DFT results

compound; system; theory; bond length from Bi to the ligand's alcohol O [Å]; bismuth–carboxyl oxygen bond length [Å]; length of the shortest Bi–OH₂ bond [Å]; greatest bismuth–oxygen bond length to an aqua ligand [Å]
aqueous [Bi(C6H5O7)(H2O)4]; "distorted capped trigonal prismatic, singlet, ligand bound by 1 alcohol O and 2 carboxyl O, protonated at carboxyl O; ligand, in any protonation state: citrate"; B3LYP-D4/C-PCM with no outer waters; 2.181; 2.321; 2.614; 2.695